| compound | symmetry | theory | states at Fermi level with spin-orbit coupling [per eV per atom] |
|---|---|---|---|
| InAu₂La | No. 59 | r2SCAN meta-GGA | 0.46 |